Calculated properties

HSE06 hybrid DFT predicts that K$_2$MgH$_4$ [I4/mmm, no. 139] has a formation enthalpy of -0.29 eV/atom.